{"formula": "MnP", "sg": "Pnma", "case": "(100) surface, 10.3 Å film", "xc": "r2SCAN meta-GGA", "remark": "doubtful: it includes the strain energy of another functional's geometry", "E_surf [J m-2]": 2.25}
{"formula": "ThCu₂Si₂", "sg": "I4/mmm", "case": "(100) surface, 8.2 Å film", "xc": "PET-MAD-S 1.6 (machine-learned potential)", "E_surf [J m-2]": 1.65}
{"formula": "C40 HfSn₂", "case": "(0001) surface, 7.7 Å film", "xc": "GGA-PBE", "E_surf [J m-2]": 1.17}
{"formula": "InBP₂", "sg": "P3m1", "case": "(112̄0) surface, 5.4 Å film", "xc": "GGA-PBE", "remark": "doubtful: it includes the strain energy of another functional's geometry", "E_surf [J m-2]": 0.17}
{"formula": "Na₂HCl", "sg": "R3̄m", "case": "(112̄0) surface, 3.7 Å film", "xc": "PET-MAD-S 1.6 (machine-learned potential)", "E_surf [J m-2]": 0.31}
{"formula": "beta-HgS", "sg": "F4̄3m", "case": "(110) surface, 4.2 Å film", "xc": "PBEsol+D3(BJ)", "remark": "doubtful: it includes the strain energy of another functional's geometry", "E_surf [J m-2]": 0.39}
{"formula": "zinc-blende ScN", "sg": "F4̄3m", "case": "(110) surface, 10.3 Å film", "xc": "r2SCAN meta-GGA", "E_surf [J m-2]": 1.73}
{"formula": "Ga₃Al₂P₅", "sg": "R3m", "case": "(112̄0) surface, 3.9 Å film", "xc": "SevenNet-l3i5 (machine-learned potential)", "E_surf [J m-2]": 0.65}